DFT results

According to r²SCAN+rVV10, defect chalcopyrite mercury gallium telluride (I-4, no. 82) has a κ_L along a at 300 K (BTE, r2SCAN) of 1.94 W/(m·K), a κ_L along b at 300 K (r2SCAN, phonon BTE) of 1.94 W/(m·K), a phonon thermal conductivity along the c axis at 300 K from r2SCAN Boltzmann transport calculations of 1.88 W/(m·K), a phonon mean free path at which the normalized cumulative κ_L reaches 0.5 (BTE with r2SCAN, T = 300 K) of 77.4 nm, an isotopically pure average lattice thermal conductivity at 300 K (r2SCAN, BTE) of 1.93 W/(m·K) and a relative weight of four-phonon processes in the scattering of heat-conducting phonons at 300 K (r2SCAN Boltzmann transport) of 14.2 %.
According to r2SCAN meta-GGA, orthorhombic La2 O5 Sr2 (Cmce, no. 64) has a κ_L along a at 300 K (BTE, r2SCAN) of 2.28 W/(m·K), a κ_L along b at 300 K (r2SCAN, phonon BTE) of 1.88 W/(m·K), a phonon thermal conductivity along the c axis at 300 K from r2SCAN Boltzmann transport calculations of 2.30 W/(m·K), a phonon mean free path at which the normalized cumulative κ_L reaches 0.5 (BTE with r2SCAN, T = 300 K) of 10.1 nm, an isotopically pure average lattice thermal conductivity at 300 K (r2SCAN, BTE) of 2.15 W/(m·K) and a relative weight of four-phonon processes in the scattering of heat-conducting phonons at 300 K (r2SCAN Boltzmann transport) of 10.7 %.
At the r2SCAN meta-GGA level, orthorhombic BeSiN2 (Pna21) shows a κ_L along a at 300 K (BTE, r2SCAN) of 146.64 W/(m·K), a κ_L along b at 300 K (r2SCAN, phonon BTE) of 140.83 W/(m·K), a phonon thermal conductivity along the c axis at 300 K from r2SCAN Boltzmann transport calculations of 145.90 W/(m·K), a phonon mean free path at which the normalized cumulative κ_L reaches 0.5 (BTE with r2SCAN, T = 300 K) of 192.7 nm, an isotopically pure average lattice thermal conductivity at 300 K (r2SCAN, BTE) of 149.78 W/(m·K) and a relative weight of four-phonon processes in the scattering of heat-conducting phonons at 300 K (r2SCAN Boltzmann transport) of 2.0 %.
According to r²SCAN+rVV10, orthorhombic Sn1 Te4 Ti1 (Cmc21, no. 36) has a κ_L along a at 300 K (BTE, r2SCAN) of 3.77 W/(m·K), a κ_L along b at 300 K (r2SCAN, phonon BTE) of 0.61 W/(m·K), a phonon thermal conductivity along the c axis at 300 K from r2SCAN Boltzmann transport calculations of 1.23 W/(m·K), a phonon mean free path at which the normalized cumulative κ_L reaches 0.5 (BTE with r2SCAN, T = 300 K) of 24.9 nm, an isotopically pure average lattice thermal conductivity at 300 K (r2SCAN, BTE) of 1.89 W/(m·K) and a relative weight of four-phonon processes in the scattering of heat-conducting phonons at 300 K (r2SCAN Boltzmann transport) of 8.7 %.
At the r2SCAN meta-GGA level, orthorhombic Na3 O2 Tl1 (Pnma, no. 62) shows a κ_L along a at 300 K (BTE, r2SCAN) of 2.81 W/(m·K), a κ_L along b at 300 K (r2SCAN, phonon BTE) of 3.49 W/(m·K), a phonon thermal conductivity along the c axis at 300 K from r2SCAN Boltzmann transport calculations of 2.68 W/(m·K), a phonon mean free path at which the normalized cumulative κ_L reaches 0.5 (BTE with r2SCAN, T = 300 K) of 42.2 nm, an isotopically pure average lattice thermal conductivity at 300 K (r2SCAN, BTE) of 3.00 W/(m·K) and a relative weight of four-phonon processes in the scattering of heat-conducting phonons at 300 K (r2SCAN Boltzmann transport) of 6.3 %.
According to r²SCAN+rVV10, monoclinic Cs1 In5 S8 (C2/m, no. 12) has a κ_L along a at 300 K (BTE, r2SCAN) of 0.71 W/(m·K), a κ_L along b at 300 K (r2SCAN, phonon BTE) of 1.31 W/(m·K), a phonon thermal conductivity along the c axis at 300 K from r2SCAN Boltzmann transport calculations of 0.72 W/(m·K), a phonon mean free path at which the normalized cumulative κ_L reaches 0.5 (BTE with r2SCAN, T = 300 K) of 4.4 nm, an isotopically pure average lattice thermal conductivity at 300 K (r2SCAN, BTE) of 0.92 W/(m·K) and a relative weight of four-phonon processes in the scattering of heat-conducting phonons at 300 K (r2SCAN Boltzmann transport) of 23.6 %.
At the r2SCAN meta-GGA level, orthorhombic yttrium trifluoride shows a κ_L along a at 300 K (BTE, r2SCAN) of 5.01 W/(m·K), a κ_L along b at 300 K (r2SCAN, phonon BTE) of 4.95 W/(m·K), a phonon thermal conductivity along the c axis at 300 K from r2SCAN Boltzmann transport calculations of 3.16 W/(m·K), a phonon mean free path at which the normalized cumulative κ_L reaches 0.5 (BTE with r2SCAN, T = 300 K) of 11.4 nm, an isotopically pure average lattice thermal conductivity at 300 K (r2SCAN, BTE) of 4.37 W/(m·K) and a relative weight of four-phonon processes in the scattering of heat-conducting phonons at 300 K (r2SCAN Boltzmann transport) of 6.3 %.
According to r2SCAN meta-GGA, orthorhombic Ba2 Se3 Zn1 (Pnma, no. 62) has a κ_L along a at 300 K (BTE, r2SCAN) of 0.93 W/(m·K), a κ_L along b at 300 K (r2SCAN, phonon BTE) of 1.78 W/(m·K), a phonon thermal conductivity along the c axis at 300 K from r2SCAN Boltzmann transport calculations of 0.99 W/(m·K), a phonon mean free path at which the normalized cumulative κ_L reaches 0.5 (BTE with r2SCAN, T = 300 K) of 17.6 nm, an isotopically pure average lattice thermal conductivity at 300 K (r2SCAN, BTE) of 1.24 W/(m·K) and a relative weight of four-phonon processes in the scattering of heat-conducting phonons at 300 K (r2SCAN Boltzmann transport) of 7.0 %.